Compound; Space group; System; Method; Remark; Computed band-gap energy [eV]
InGaSc2N4; P-42m; -; GW (G₀W₀@PBE); -; 2.34
silicon tetrafluoride (SiF4); I4/mmm; pressurized to 2 GPa; r2SCAN+D3(BJ); -; 7.53
ordered RuGe0.25Si0.75; R3; -; PBE0; doubtful: the step to a band edge, which was taken from another method's bands, may not hold here; 1.30
AgCuPdBi; F-43m; -; r²SCAN; -; 0.00